1. InGaZnO4 (amorphous, low density, 5.53 g/cm³), In atom (with a share of the trapped electrons; neighbours O at 2.08, 2.12, 2.29 and 2.45 Å; nearest metal In at 2.75 Å; 1.55 Å from the defect) at an O vacancy (charge 0; the missing O was bonded to 2 In and 1 Ga; nearest metals In at 1.5 Å, In at 2.0 Å, Ga at 2.9 Å, Ga at 3.2 Å and In at 3.2 Å): LAK ΔSCF on r2SCAN geometries (remark: not checked against measurements; a learned potential made the glass) core-level In 3d binding-energy shift (relative to its element's mean in the defect-free film) -0.31 eV